Simulation summary

m-ZrO₂, tungsten incorporated on the zirconium sublattice, charge 0, spin 1, about C1 symmetry, nucleus: Zr with 7 O at 2.06 to 2.26 Å, 3.45 Å from the atom with the most spin by DD-PBE0 on HSE06 geometries -> Voronoi atomic spin population ρ 0.006 electrons
monoclinic HfO2 (P21/c), Ba on Hf's site next to Ti on Hf's site, charge -1, spin 1/2, about C1 symmetry, nucleus: Hf with 7 O at 2.01 to 2.32 Å, 2.11 Å from the atom with the most spin by PBEsol on HSE06 geometries (remark: this charge is never the stable one) -> Voronoi atomic spin population ρ -0.001 electrons
bare TiSi₂ (001) substrate (C54 phase), C atom (bonded to O and Mo, and to Ti of the surface) of intact adsorbed Mo(CO)6, adsorbate coverage of 0.64 per nm² by r²SCAN ΔSCF on r²SCAN+rVV10 geometries (remark: its lab check passed, but had no case like this; the thin slab distorts; the surface is metastable, as it has a lower form; at best metastable, as a reacted form is lower) -> EB(C 1s) (EF = 0, calibrated to one experimental line) 285.56 eV
zero-bias junction of FE HfO₂(001) (Pca2_1) with O-terminated RuO₂(100) on both sides, 8 cation planes thick, rutile RuO2 strained to fit the film, abrupt single-domain model, polarization counted from cubic fluorite, polarized from bottom to top, with one O moved from the film's outermost layer into the electrode at the top interface, one per 79 Å², neutral cell, planes counted from the interface that the polarization points away from by r²SCAN+rVV10 (remark: not checked against measurements; an electrode reconstructed) -> plane-resolved DOS at E = EF in cation plane no. 1 0.068 per eV per cation, plane-resolved DOS at E = EF in cation plane no. 2 0.0041 per eV per cation, plane-resolved DOS at E = EF in cation plane no. 3 0.00054 per eV per cation, plane-resolved DOS at E = EF in cation plane no. 4 4.2e-05 per eV per cation, plane-resolved DOS at E = EF in cation plane no. 5 1.3e-05 per eV per cation, plane-resolved DOS at E = EF in cation plane no. 6 0.00011 per eV per cation
InAlP2 (P-4m2) with Ge on 1.56% of the P sites (3.4×10²⁰ cm⁻³), ordered alloy, periodic array of neutral dopants, at the undoped r2SCAN lattice, site symmetry mm2 by DFT-r2SCAN (remark: not checked against measurements) -> ⟨dNN⟩ around Ge 2.536 angstrom, minimum nearest-neighbour distance of Ge 2.437 angstrom, maximum nearest-neighbour distance of Ge 2.635 angstrom, displacement of the Ge atom from its ideal lattice site 0.13 angstrom, total magnetization per dopant atom 0.99 μB, average nearest-neighbor distance of the replaced atom in the undoped crystal 2.463 angstrom
amorphous In-Zn oxide (In:Zn = 1:1), Zn atom (bonded to 4 O; 2.70 Å from the defect) at an O vacancy with one H 2.2 Å away (charge -1; as H on metal; the missing O was bonded to 2 In and 1 Zn; the metals nearest to the vacant site are Zn at 1.7 Å, In at 1.7 Å, In at 1.9 Å, Zn at 3.1 Å and Zn at 3.5 Å) by DFT-r2SCAN (remark: not checked against measurements; a learned potential made the glass; it may ionize in a larger cell; metals trap two of the electrons, and in HSE06 such forms are almost never as stable as charge +1; without the cell's charged background, about 0.2 eV higher per unit of positive charge; with the core hole its sign may differ) -> ΔEB(Zn 1s, initial state) with respect to the pristine-film Zn average -0.08 eV, change in the atom's initial-state Zn 1s binding energy on introducing the defect 0.08 eV
non-crystalline Ga-Zn oxide of metal composition Ga:Zn = 2:1, Ga atom (bonded to 4 O; 3.88 Å from the defect) at an O vacancy holding one H (charge +1; as H on metal; the missing O was bonded to 3 Ga; nearest metals Ga at 1.8 Å, Ga at 1.9 Å, Ga at 2.9 Å, Ga at 3.5 Å and Zn at 3.5 Å) by LAK on r²SCAN geometries (remark: such values missed their lab check; a learned potential made the glass) -> ⁷¹Ga quadrupolar coupling constant C_Q 21.9 MHz
tantalum nitride Ta₃N₅ (Cmcm), rhenium incorporated on the tantalum sublattice, 8f position, CN = 6 (N), average neighbour distance 2.09 Å by DFT-HSE06 -> E_ZPL (hole capture, initial charge +1) 1.35 eV, E_rel (h⁺ capture at q = +1) 0.60 eV, mean energy of the phonons coupled to hole capture by a centre of charge +1 67 meV, HR factor S, lower limit (h⁺ capture, charge state +1) 8.9, classical nonradiative hole-trapping barrier (defect charge +1 before capture) 0.24 eV, luminescence band maximum for radiative capture of a hole by the defect with charge +1 0.75 eV
a bilayer of WSiGeN4 (N-Ge-N-W-N-Si-N from the bottom) on MoSi2N4 sliding from AbBcBbA BcCaCcB to AbBcBbA CaAbAaC stacking, sites lettered from the bottom, anions in capitals, strained to a common lattice by optB86b-vdW (remark: not checked against measurements; this method probably binds layers somewhat too strongly) -> interlayer binding energy (in AbBcBbA BcCaCcB stacking) 26.68 meV/Å², sliding barrier (out of AbBcBbA BcCaCcB stacking) 14.73 meV per unit cell, sliding barrier per area (out of AbBcBbA BcCaCcB stacking) 1.982 meV/Å², sliding barrier (out of AbBcBbA CaAbAaC stacking) 9.97 meV per unit cell
HfZrO4 (Pc), Ta on Hf's site next to a vacancy of O, polar orthorhombic phase, Hf and Zr in alternate (001) planes, charge 0, spin 1/2, on the O site with 2 Hf and 2 Zr at a mean 2.19 Å, about C1 symmetry, nucleus: Ta with 6 O at 2.03 to 2.18 Å, part of the defect and with the most spin by r²SCAN on HSE06 geometries -> Voronoi atomic spin population ρ 0.543 electrons
RuTi intermetallic (Pm-3m), tin incorporated on the titanium sublattice by RPBE on r²SCAN geometries (remark: not checked against measurements) -> Sn impurity formation energy, referenced to bulk Sn and bulk Ti 0.94 eV
Mn diffusion along the coherent interface of Cu(111) with two sheets of h-BN, matched at 1:1 surface cells, rotated by 0°, BN strained by 0.7% and 0.7% by RPBE+D4 (remark: the same calculation in r2SCAN missed its lab check; an idealized interface) -> migration energy of the Mn–vacancy pair on Cu sites along [-101] 0.88 eV, migration energy of the Mn–vacancy pair on Cu sites along [1-21] 0.88 eV
gas-phase ligand exchange NbCp(CO)4 + AlH3 → NbH(CO)4 + AlH2Cp by transition-state theory with Eckart tunneling on r²SCAN-D4//ωB97X-D3(BJ) (remark: not checked against measurements; in ωB97M-V at 300 °C it's limited by the products' separation, so only an upper bound) -> common logarithm of the high-pressure limiting rate coefficient in cm³ molecule⁻¹ s⁻¹ at 100 °C -36.9, common logarithm of the high-pressure limiting rate coefficient in cm³ molecule⁻¹ s⁻¹ at 200 °C -30.5, common logarithm of the high-pressure limiting rate coefficient in cm³ molecule⁻¹ s⁻¹ at 300 °C -26.3, common logarithm of the high-pressure limiting rate coefficient in cm³ molecule⁻¹ s⁻¹ at 400 °C -23.3
Si₄O₅N₂ film on the Si(001) substrate, O atom (bonded to 3 Si at 1.77 to 1.93 Å; 2.6 Å from the defect's centre; 0.6 Å into the Si from the interface) at interstitial H (charge +1; 0.1 Å into the Si from the interface) in a stack by PBEsol ΔSCF on HSE06 geometries (remark: atoms' shifts narrowly missed their lab check; one small model of the interface; includes a wider rearrangement of the stack; atoms move off their sites) -> XPS binding-energy shift of O 1s from the same atom's defect-free value 1.60 eV, initial-state contribution to the O 1s core-level shift relative to the same atom without the defect 2.19 eV, core-hole screening contribution to the O 1s shift with respect to the same atom in the absence of the defect -0.59 eV
wurtzite GaN (P63mc), Fe on Ga's site next to In on Ga's site, charge 0, spin 5/2, about Cs symmetry, nucleus: Ga with 4 N at 1.94 to 1.96 Å, 3.19 Å from the atom with the most spin, mean of 2 alike by PBEsol on HSE06 geometries -> Voronoi atomic spin population ρ 0.014 electrons
vitreous GeSe₂, reaction Se-Se + HCl → Se-Cl + H-Se of one molecule with one Se-Se bond, at one 2.4 Å bond picked for a low transition state, with the attacked Se bonded to 1 Ge and 1 Se, and the leaving Se to 1 Ge and 1 Se at an angle of 94° to the bond by r²SCAN+rVV10 (remark: barely checked against measurements; a learned potential made the glass; probably about 0.2 eV too low, to judge by coupled cluster on molecules; the highest of 2 saddles) -> energy of the activated complex relative to the free gas and the bare glass 1.33 eV, Ea (from the molecule's lowest state next to the bond) 1.20 eV
gallium arsenide GaAs, complex formed by silicon incorporated on the arsenic sublattice and silicon incorporated on the arsenic sublattice, ground-state configuration in each charge state by DFT-r2SCAN (remark: the pair may not be bound) -> V_rel (q = -2, EF = VBM) -1.1 Å³, Ω_rel for q = -2 with EF at the conduction-band minimum -36.6 Å³, biaxial strain coefficient of the defect formation energy ((001) plane, tensile positive), lowest value over all orientations, charge state -2, Fermi energy at the valence-band edge 4 meV/%, maximum dE_f/dε over defect orientations for biaxial tensile strain in the (001) plane, q = -2, EF at the VBM 7 meV/%, strain sensitivity of the defect formation energy under [110] uniaxial tensile stress, signed minimum over orientations (q = -2, Fermi level at VBM) 2 meV/%, maximum strain derivative of the defect formation energy over orientations, uniaxial tension along [110], charge state -2, Fermi level at the VBM 3 meV/%
anatase TiO₂, nitrogen incorporated on the oxygen sublattice, overall spin moment 0 μB when the defect charge is +5, 1 μB when it is +4 by HISS (remark: it has rearranged away from the named sites; one charge is never the lowest (negative U); an unsure charge correction; such values missed their lab check) -> vertical emission energy for radiative electron capture at charge state +5 0.09 eV, vertical optical ionization energy, electron to the conduction band, initial charge state +4 3.49 eV
gaseous RhCp(vtms)(CO), name: carbonyl(cyclopentadienyl)(vinyltrimethylsilane)rhodium by binary-encounter-Bethe (BEB) theory on G0W0 levels//ωB97X-D3(BJ) (remark: not checked against measurements) -> electron-impact total ionization cross section (TICS) at 50 eV 38.9 Å², electron-impact total ionization cross section (TICS) at 70 eV 40.9 Å², electron-impact total ionization cross section (TICS) at 100 eV 39.6 Å², electron-impact total ionization cross section (TICS) at 200 eV 31.3 Å², electron-impact total ionization cross section (TICS) at 500 eV 18.4 Å², electron-impact total ionization cross section (TICS) at 1000 eV 11.1 Å²
N on Si's site near the interface of SiO2 on the polar faces of 4H-SiC, 0.6 Å into the 4H-SiC from interface 2, the C face, (000-1), of 4H-SiC against SiO2, at a site bonded to 4 C, Fermi level at the VBM of 4H-SiC, against N2 molecules and Si by DFT-r2SCAN (remark: one site in one model; includes a wider rearrangement of the stack; its depth differs with its charge; not checked against measurements) -> defect formation energy E_f for q = +2 2.09 eV
cyclo-[CH₂CH₂CH₂CH₂CH] on Al-terminated Ni₂Al₃(10-11) by rev-vdW-DF2 -> nearest surface Al distance from adsorbate C 2.03 angstrom, maximum C-C bond length within the adsorbate 1.55 angstrom
H/Si(111) (H-capped everywhere but the reacting site), band of the antisymmetric Si-H stretch of SiH2 bonded to two Si (one mode per cell) at the reacting site after the step Si2H6(g) → Si2H5* + H* (at two neighbouring top atoms (bare Si and bare Si)), 1.2 nm² supercell by r²SCAN+rVV10 (remark: not checked against measurements; the product may have lower forms) -> surface-normal component of the infrared intensity per cell 0.0 km/mol
gallium phosphide GaP, palladium incorporated on the gallium sublattice, overall spin moment 2 μB when the defect charge is +1, 3 μB when it is 0 by HISS (remark: the spin is unsure; such values missed their lab check) -> luminescence band width at 0 K for capture of an electron by the defect with charge +1 0.15 eV
reaction Co(iPr-amd)2* → Co(CH3CH(CH3)NC(CH3)NC(CH3)CH3)(iPr-amd)* + H* on Co/Si-terminated CoSi(100) precovered with 10.2 H per nm², 1.56 nm² cell, iPr-amd: N,N'-diisopropylacetamidinate by harmonic transition-state theory on rev-vdW-DF2 (remark: this method missed its lab check on clean surfaces' barriers; close to its periodic image, so may depend on the cell's size; the barrier may be far too high, as the path may not begin at the reactant's lowest pose; may be too fast, as any rise to the separated fragments isn't counted) -> log10 of the forward rate coefficient in s⁻¹ at 200 °C 4.6, log10 of the forward rate coefficient in s⁻¹ at 300 °C 6.1, log10 of the forward rate coefficient in s⁻¹ at 400 °C 7.1
heavily arsenic-doped InP (F-43m, 1.2×10²¹ dopant atoms/cm³ on 6.25% of the phosphorus sites), neutral dopants in a periodic supercell, lattice constants fixed at the undoped r2SCAN+rVV10 values, without SOC by LAK on r²SCAN geometries (remark: not checked against measurements) -> doped-to-undoped conduction band velocity ratio at the filling level for one electron per dopant, corrected for supercell band folding 1.01, spectral weight of the unfolded conduction band at the level corresponding to one electron per dopant 99 %, relative As weight in conduction-band states at the one-electron-per-dopant filling level 2.2 %, fraction of the conduction band on the replaced host atom prior to doping, at the filling level for one electron per dopant 2.6 %
corundum (Al₂O₃), complex formed by zinc incorporated on the aluminum sublattice and nitrogen incorporated on the oxygen sublattice, charge +1, spin 1/2, about C1 symmetry, nucleus: Al with 6 O at 1.83 to 1.99 Å, 2.87 Å from the atom with the most spin by DD-PBE0 on HSE06 geometries (remark: this charge is never the stable one; the isotropic part lacks core polarization) -> a_iso(²⁷Al) 14.0 MHz, ²⁷Al anisotropic hyperfine constant b (A∥ = a + 2b) 2.08 MHz
the reaction Cu(hfac)(cod)(g) + 3/2 [Al(CH3)2Cl]2(g) + 10 H2(g) → CuAl(s) + 2 Al(CH3)3(g) + cod(g) + CH3CCH(g) + C2H4(g) + 3 HCl(g) + 2 H2O(g) + 6 HF(g), cod: 1,5-cyclooctadiene, hfac: hexafluoroacetylacetonate by ωB97M(2) with measured sublimation enthalpies and rev-vdW-DF2's formation energy of the solid (remark: the same calculation in ωB97M-V missed its lab check) -> ΔH_298K for the reaction 2.86 eV
thermal ALD of RuAl on Al/Ru-terminated RuAl(110) from Ru(acac)3, then AlH(CH3)2, doses: 10 Pa for 2 s then 100 Pa for 10 s, with 5 s purges, acac: acetylacetonate by a mean-field microkinetic model on optB88-vdW//rev-vdW-DF2 (worse than guessing on published processes) (remark: this model missed its lab check; the precursor already loosens a ligand as it lands; the model has no sink for the precursor's carbon, so any that stays limits growth; no growth of RuAl, with solid C favoured; that may be false, as this functional puts deposition too far uphill; the co-reactant alone keeps depositing its own metal; not yet steady) -> net growth per cycle (GPC) of Al at 300 °C 0.40 atoms/nm², net growth per cycle (GPC) of Ru at 300 °C 0.00 atoms/nm²
tetragonal rutile SnO₂, interstitial gold atom, in the most stable geometry along its diffusion pathway by DFT-HSE06 (remark: not checked against measurements) -> minimum principal component of the elastic dipole tensor, charge state +1, Fermi level at the valence band maximum (positive for expansion) 12.9 eV, middle principal elastic dipole moment at charge +1, Fermi level at VBM (sign convention: positive expands the crystal) 18.0 eV, largest elastic dipole eigenvalue at charge +1, Fermi energy at the valence-band maximum (positive if the lattice expands) 34.3 eV
BN (F-43m), complex formed by magnesium incorporated on the boron sublattice and carbon incorporated on the boron sublattice, charge +1, spin 1/2, about Cs symmetry, nucleus: Mg with 4 N at 1.83 to 1.85 Å, part of the defect, 1.85 Å from the atom with the most spin by PBEsol on HSE06 geometries (remark: the isotropic part lacks core polarization) -> A_iso(²⁵Mg) 3.12 MHz, anisotropic ²⁵Mg hyperfine coupling constant b (A∥ = a + 2b) -2.65 MHz
SiO₂ film on the Si(110) substrate, Si atom (bonded to 3 Si at 2.35 to 2.41 Å; 2.1 Å from the defect's centre; 8.7 Å into the Si from the interface) at a Si vacancy (charge -1; spin moment 1 μB; 8.6 Å into the Si from the interface) in a stack by PBEsol ΔSCF on HSE06 geometries (remark: atoms' shifts narrowly missed their lab check; one small model of the interface; the mean of any spin-split line; the frozen core made Si's shifts 12% too large in test molecules) -> XPS binding-energy shift of Si 2p from the same atom's defect-free value -0.83 eV
niobium nitride Nb₄N₃ (I4/mmm), Ga solute, chemical potentials bounded by the elemental phases or spontaneous vacancy formation, competing compounds not considered by PBEsol on r²SCAN geometries (remark: not checked against measurements) -> Q_int (equilibrium, Nb-rich, from the most stable site) 4.65 eV, Q_int (equilibrium, N-rich, from the most stable site) 6.68 eV